{"compound": "(100) Mo1 Si4 W1 surface", "space_group": "C2/m", "system": "11.8 Å film", "method": "DFT-PBE", "DOS near EF (about ±0.2 eV) [states/eV per atom]": 0.426}
{"compound": "(100) Al3 Li1 surface", "space_group": "I4/mmm", "system": "6.1 Å film", "method": "DFT-PBE", "DOS near EF (about ±0.2 eV) [states/eV per atom]": 0.345}
{"compound": "(111) CaF2-type NiSi2 surface", "system": "6.3 Å film", "method": "LDA (VWN)", "DOS near EF (about ±0.2 eV) [states/eV per atom]": 0.459}
{"compound": "Cu1 Rh2", "space_group": "I4/mcm", "method": "DFT-PBE", "DOS near EF (about ±0.2 eV) [states/eV per atom]": 1.377, "spin polarization ratio near the Fermi energy [%]": -14.87, "largest local magnetic moment (spin contribution) [Bohr magnetons]": 0.810}
{"compound": "ZrTi2N3", "space_group": "I4/mmm", "system": "(110) surface, 8.7 Å film", "method": "DFT-PBE", "DOS near EF (about ±0.2 eV) [states/eV per atom]": 0.481}
{"compound": "Al1 Fe3", "system": "(110) film, about 8 Å thick, with Li for the outermost Fe", "method": "DFT-PBE", "DOS near EF (about ±0.2 eV) [states/eV per atom]": 0.711, "spin polarization ratio near the Fermi energy [%]": -24.29, "largest local magnetic moment (spin contribution) [Bohr magnetons]": 2.190}
{"compound": "Mn2SiGe", "space_group": "P21", "system": "(100) surface, 4.6 Å film", "method": "DFT-PBE", "DOS near EF (about ±0.2 eV) [states/eV per atom]": 0.658, "spin polarization ratio near the Fermi energy [%]": -18.56, "largest local magnetic moment (spin contribution) [Bohr magnetons]": 2.890}
{"compound": "(110) Cr1 Ru2 Zr1 surface", "space_group": "P4/mmm", "system": "8.9 Å film", "method": "RPBE", "DOS near EF (about ±0.2 eV) [states/eV per atom]": 1.257, "spin polarization ratio near the Fermi energy [%]": 39.03, "largest local magnetic moment (spin contribution) [Bohr magnetons]": 2.872}
{"compound": "(0001) hcp Pb surface", "system": "11.7 Å film", "method": "DFT-PBE", "DOS near EF (about ±0.2 eV) [states/eV per atom]": 0.548}
{"compound": "InGa", "space_group": "Pm-3m", "system": "(110) surface, 10.0 Å film", "method": "DFT-PBEsol", "DOS near EF (about ±0.2 eV) [states/eV per atom]": 0.456}
{"compound": "(100) Ge1 Pt2 Si1 surface", "space_group": "Pmma", "system": "4.9 Å film", "method": "DFT-r2SCAN", "DOS near EF (about ±0.2 eV) [states/eV per atom]": 0.163}
{"compound": "(010) Au3 Pt1 surface", "space_group": "C2/m", "system": "5.7 Å film", "method": "RPBE", "remark": "doubtful", "DOS near EF (about ±0.2 eV) [states/eV per atom]": 0.355}
{"compound": "Ga1 In1 Sb2", "space_group": "P3m1", "method": "DFT (LDA)", "remark": "doubtful", "DOS near EF (about ±0.2 eV) [states/eV per atom]": 0.025}
{"compound": "(100) rutile IrO2 surface", "system": "11.3 Å film", "method": "DFT-PBE", "DOS near EF (about ±0.2 eV) [states/eV per atom]": 0.818}
{"compound": "Cu1 I2 O2 Sr2", "space_group": "I4/mmm", "system": "sheet, 1 layer", "method": "PBE+D3", "remark": "doubtful", "DOS near EF (about ±0.2 eV) [states/eV per atom]": 0.141}
{"compound": "MnFe3", "space_group": "Cmmm", "system": "(010) surface, 7.9 Å film", "method": "DFT-PBEsol", "remark": "doubtful", "DOS near EF (about ±0.2 eV) [states/eV per atom]": 1.099, "spin polarization ratio near the Fermi energy [%]": -2.20, "largest local magnetic moment (spin contribution) [Bohr magnetons]": 2.501}
{"compound": "N1 Ti1", "method": "DFT-PBEsol", "DOS near EF (about ±0.2 eV) [states/eV per atom]": 0.420, "average Fermi velocity [10⁵ m/s]": 7.108}
{"compound": "Fe2SeTe", "space_group": "Pmmn", "system": "(100) surface, 5.8 Å film", "method": "DFT (LDA)", "DOS near EF (about ±0.2 eV) [states/eV per atom]": 1.159, "spin polarization ratio near the Fermi energy [%]": -43.69, "largest local magnetic moment (spin contribution) [Bohr magnetons]": 1.432}
{"compound": "(0001) hexagonal close-packed Rh surface", "system": "8.7 Å film", "method": "DFT-PBEsol", "DOS near EF (about ±0.2 eV) [states/eV per atom]": 1.968}
{"compound": "Mg1 N2 Ta1", "system": "(110) film, about 9 Å thick ({100} on the underlying cubic axes)", "method": "WC", "DOS near EF (about ±0.2 eV) [states/eV per atom]": 0.172}
{"compound": "(100) Co1 Hf1 Ni1 Si2 surface", "space_group": "I-4m2", "system": "5.5 Å film", "method": "DFT-PBE", "DOS near EF (about ±0.2 eV) [states/eV per atom]": 0.981}
{"compound": "Rh2SiGe", "space_group": "Pmc21", "system": "(010) surface, 19.3 Å film", "method": "DFT-PBEsol", "DOS near EF (about ±0.2 eV) [states/eV per atom]": 0.349}
{"compound": "(101) ThCr2Si2-type BaRh2As2 surface", "system": "3.8 Å film", "method": "DFT-r2SCAN", "DOS near EF (about ±0.2 eV) [states/eV per atom]": 1.102}
{"compound": "(110) Co1 Fe1 Pt2 surface", "space_group": "Pmmm", "system": "6.5 Å film", "method": "DFT-PBEsol", "DOS near EF (about ±0.2 eV) [states/eV per atom]": 1.022, "spin polarization ratio near the Fermi energy [%]": -62.89, "largest local magnetic moment (spin contribution) [Bohr magnetons]": 3.039}